| compound | space group | case | method | result |
|---|---|---|---|---|
| CuFeNi2 | R3m | - | MACE-MPA-0 (machine-learned potential) | arithmetic mean of the Voigt and Reuss shear moduli 68.74 GPa; Young's modulus E in the Hill approximation 181.3 GPa; C11 292.5 GPa; C12 120.5 GPa; C13 91.00 GPa; C33 312.2 GPa |
| CHfNNb | P3m1 | - | PET-OMat-S (machine-learned potential) | minimum optical phonon frequency ω_min at the Γ point (imaginary modes negative) 121.1 cm⁻¹ |
| FeB-type PtY | - | +2.4% uniaxial strain along [001] | r2SCAN meta-GGA | distance from Pt to its farthest first-shell neighbor 3.095 Å; ⟨ε⊥⟩ -0.859 % |
| ordered AlAs0.875Sb0.125 | Pmm2 | - | DFT (PBEsol) | compression modulus 69 GPa |